Computed values

Within HSE06 hybrid DFT, Rb2LiBr3 (rubidium lithium bromide) (Cmcm) is found to have a calculated smallest valence-to-conduction band separation at the same k-point of 5.56 eV.